First-principles data

monoclinic HfO2, mercury atom occupying a hafnium lattice site (Hg_Hf), total magnetic moment 0 μB for q = 0 and 1 μB for q = -1 by r2SCAN (remark: a lower electronic state was found; such energies were too low in their lab check) → photon energy of vertical emission on electron capture at charge 0, if radiative 0.28 eV